NbMoAl₆ (P4/mmm) by DFT-r2SCAN -> formation energy per atom -0.4 eV/atom
Heusler Ru₂TiSn (Fm3̄m) by DFT-r2SCAN -> formation energy per atom -0.6 eV/atom
DyErAg₂Te₄ (Cmm2) by r²SCAN+rVV10 -> formation energy per atom -1.1 eV/atom
ZrTi₄Ir₅ (P4/mmm) by DFT-r2SCAN -> formation energy per atom -0.9 eV/atom
MgMn₆(PO₄)₆ (P1) by r²SCAN+U -> formation energy per atom -2.4 eV/atom
YRh₂Ga₂ (P4/nmm) by DFT-r2SCAN -> formation energy per atom -0.9 eV/atom
half-Heusler VCoSn by DFT-r2SCAN -> formation energy per atom -0.1 eV/atom
ScMn₁₂ (I4̄m2) by DFT-r2SCAN -> formation energy per atom 0.0 eV/atom
FeRhPt2 (Cmmm) by DFT-r2SCAN -> formation energy per atom -0.2 eV/atom
Sr₂Ir₄Ga₃Ge (P4̄m2) by DFT-r2SCAN -> formation energy per atom -0.6 eV/atom
YNiF₆ (P1̄) by r²SCAN+U -> formation energy per atom -3.1 eV/atom
K₂CaSi₂O₅(CO₃) (P6₃22) by DFT-r2SCAN -> formation energy per atom -2.7 eV/atom